First-principles data

Crystal & Symmetry & Case & Functional & Remark & Electron affinity [eV] & experiment \\
\hline
alpha-quartz SiO$_2$ (0001) surface & - & 9.2-Å-thick slab & r2SCAN+rVV10 & - & 4.7 & SiO2 (amorphous): electron affinity 0.9 eV (298 K) \\
ordered PbS$_{0.5}$Se$_{0.5}$ (11$\bar{2}$0) surface & R$\bar{3}$m & 8.5-Å-thick slab & GGA-PBEsol & - & 3.5 & - \\
Re$_3$Se$_4$Cl & P$\bar{1}$ & 2D slab, 1-layer & r2SCAN+rVV10 & - & 5.3 & - \\
ordered Cd$_{0.5}$Hg$_{0.5}$Te (11$\bar{2}$0) surface & P3m1 & 9.2-Å-thick slab & HSE06 & - & 3.8 & - \\
HfO2 & - & (001) film, about 10 Å thick, with S for the outermost O & GGA-PBE & - & 4.4 & - \\
AlB2N3 & Cm & (010) surface, 7.9 Å film & HSE06@PBE & - & 2.4 & - \\
CrSiTe$_3$ & R$\bar{3}$ & 2D slab, 1-layer & HSE06 & - & 4.2 & - \\
ZrPtGe & F-43m & (110) surface, 8.7 Å film & GGA-PBEsol & - & 3.9 & - \\
hexagonal La2O3 & P-3m1 & (0001) surface, 6.0 Å film & HSE06@PBE & - & 1.3 & La2O3 (P-3m1): electron affinity 1.9 eV \\
GeCrTe$_3$ & - & 2D slab & HSE06 & - & 4.1 & - \\
GaAl$_2$PAs$_2$ (010) surface & Imm2 & 18.0-Å-thick slab & revPBE+D3(BJ) & - & 4.2 & - \\
InGaAlAs$_3$ (11$\bar{2}$0) surface & P3m1 & 4.1-Å-thick slab & PBE+D3(BJ) & - & 3.6 & - \\
In2GaN3 & Cmc21 & (100) surface, 5.2 Å film & GGA-PBE & - & 4.7 & - \\
hexagonal La$_2$O$_2$S (11$\bar{2}$0) surface & - & 8.0-Å-thick slab & PBE+D3(BJ) & - & 1.6 & - \\
GeHfO$_4$ (010) surface & P2$_1$/m & 7.8-Å-thick slab & GGA-PBEsol & - & 3.4 & - \\
In$_2$GaPAs$_2$ (010) surface & Imm2 & 4.2-Å-thick slab & GGA-PBEsol & - & 4.0 & - \\
InGa$_2$As$_3$ (100) surface & I$\bar{4}$m2 & 8.3-Å-thick slab & GGA-PBE & - & 4.0 & - \\
Ge3Si & P3m1 & (11-20) surface, 9.9 Å film, hydrogen-capped & GGA-PBE & - & 3.4 & - \\
BSbO$_4$ (110) surface & I4$_1$/amd & 8.9-Å-thick slab & LDA & - & 6.8 & - \\
BiGeSbTe4 & R3m, no. 160 & isolated sheet, 2L & r2SCAN+rVV10 & doubtful & 4.3 & - \\
zinc-blende HfC (110) surface & - & 3.6-Å-thick slab & GGA-PBE & - & 3.2 & - \\
ordered GaTe$_{0.5}$Se$_{0.5}$ & R3m & 2D slab, number of layers: 3 & r²SCAN & doubtful & 3.7 & - \\
Li2HCl & R-3m & (11-20) surface, 8.3 Å film & GGA-PBEsol & - & 1.8 & - \\
BiAsSe$_2$Te & R3m & 2D slab, 1-layer & r2SCAN+D3(BJ) & doubtful & 4.7 & - \\